Calculated properties

| crystal | symmetry | case | method | remark | result |
|---|---|---|---|---|---|
| SnGa8In | P2/m | - | DFT (r2SCAN) | - | heat of formation 0.12 eV atom⁻¹ |
| Al3Pd4Mg | Im-3m | - | DFT (r2SCAN) | - | heat of formation -0.87 eV atom⁻¹ |
| Cd5Ba | P6/mmm | wavelength: 250, thickness: 10 | DFT (PBEsol) | - | b* value 1; C*ab 2; flat-surface solar absorptance 31 %; light transmittance τv of a layer of thickness 10 nm under daylight illumination 19 %; hyperbolic bandwidth 0.00 eV; 250 nm reflectivity contrast between light polarizations 3 points |
| MgCoH3 | Pm-3m | - | DFT (r2SCAN) | - | atomic volume 7.2 Å3/atom |
| Cr3Si-type SnMo3 | - | - | linear response in r²SCAN | - | electron-phonon coupling strength 0.48 |
| CuAu2Sn3Sb3 | R3m | - | DFT (r2SCAN) | - | density 8.94 g/cc; ΔE vs. competing phases 41 meV/atom; atomization energy per atom 3.17 eV atom⁻¹; DOS(EF) 0.36 per eV per atom |
| Zr2CS MAX phase | P63/mmc | - | r²SCAN+rVV10 | - | flat-surface solar absorptance 46 %; negative of the ratio of the real to the imaginary part of the permittivity at 633 nm 0.00; 633 nm reflectivity 48 % |
| Rb2Hf2SnO7 | P-1 | - | DFT (r2SCAN) | - | density 6.06 g/cc; ΔE vs. competing phases 60 meV/atom; atomization energy per atom 5.85 eV atom⁻¹ |
| β-Mn-type Re2Mo3C | - | - | DFT (r2SCAN) | - | calculated E_gap 0.00 eV |
| Li2IrSi | F-43m | - | hybrid DFT (HSE06) | - | density 8.10 g/cc |
| AuBaBr | P-3m1 | - | r²SCAN+rVV10 | - | atomic volume 34.6 Å3/atom |
| bismuth scandate (BiScO3) | Pnma | - | hybrid DFT (HSE06) | - | calculated E_gap 4.02 eV |
| PNO4 | P2_1/c | - | r²SCAN+rVV10 | - | atomic volume 12.9 Å3/atom |
| Hg3GeF6 | R-3 | - | optB86b-vdW | - | atomic volume 17.1 Å3/atom |
| Al2ZnSiP4 | P-42m | - | r²SCAN+rVV10 | - | lowest zone-center optical phonon frequency 118 cm⁻¹; maximum zone-center phonon frequency with LO-TO splitting 508 cm⁻¹ |
| IrZr2 | I4/mcm | - | DFT (r2SCAN) | - | density 10.19 g/cc; ΔE vs. competing phases 33 meV/atom; atomization energy per atom 6.90 eV atom⁻¹; DOS(EF) 0.97 per eV per atom |
| LiScC2N4 | C2/m | - | DFT (r2SCAN) | without LO-TO splitting | ω_max(Γ) 2098 cm⁻¹ |
| AlOsB | Cmcm | - | DFT (LDA) | - | absorption length at 30.4 nm (TDDFT) 29.3 nm; absorption length at 58.4 nm (TDDFT) 8.1 nm; TD-DFT reflectivity R at λ = 30.4 nm 1.19 %; TD-DFT reflectivity R at λ = 58.4 nm 24.5 % |
| SnInCl3 | Cmc2_1 | - | r²SCAN+rVV10 with independent particles and HSE06's gap, at 589 nm | - | birefringence Δn at 589 nm for a photon energy below the direct gap 0.023; refractive index at 589 nm (for photon energies below the direct gap) 2.41 |
| AlPt7Ca2P3 | I-4m2 | - | DFT (r2SCAN) | - | phonon-limited resistivity along the most conductive direction at 300 K 61.29 uOhm cm |
| SnCu8 | I4/mmm | - | r²SCAN, from the optical spectrum | - | Drude plasma energy ħω_p 7.79 eV |
| TaNi2Te2 | C2/m | - | r²SCAN+rVV10 | - | density 9.43 g/cc; ΔE vs. competing phases 359 meV/atom; atomization energy per atom 4.67 eV atom⁻¹; DOS(EF) 0.59 per eV per atom |
| sodium tetrafluoroaluminate (NaAlF4) | Pnma | - | a learned potential, harmonic, on a structure that the potential relaxed and DFT didn't | - | frequency of the softest zone-centre optic mode with a machine-learning interatomic potential (negative when imaginary) 52 cm⁻¹; maximum phonon frequency at Γ from a machine-learned interatomic potential (no NAC) 755 cm⁻¹; lowest phonon frequency at cell-doubling wavevectors from a machine-learning potential (negative if imaginary) 12 cm⁻¹; largest imaginary phonon frequency from a machine-learning potential (given as negative, 0 if none) 0 cm⁻¹; maximum phonon frequency (machine-learning potential) 801 cm⁻¹; average phonon frequency from a machine-learning interatomic potential 330 cm⁻¹ |
| AgGe2SbTe4 | Cmmm | - | r²SCAN+rVV10 | - | net spin moment 0.00 Bohr magnetons per atom |